DFT results

crystal; space group; system; theory; result
K2AgAuO4; P-1; -; WC; theoretical band gap 0.27 eV
HfSiTe; P4/nmm; Zr substituting for Hf, 25% Zr; DFT (LDA); density of states within about 0.4 eV of the Fermi energy 0.240 states/eV per atom
monoclinic Na₃In₂CoO₆ (010); C2/m, No. 12; 4.7 Å film; DFT (r2SCAN); "average nearest-neighbor distance 2.069 angstrom; height difference between the highest and lowest nuclei in the film 3.125 angstrom; minimum atomic pair distance r_min 1.976 angstrom"
rhombohedral InGaZnO₄ (112̄0); R3m, No. 160; 6.6 Å film; vdW-DF; valence band maximum below the vacuum level 6.47 eV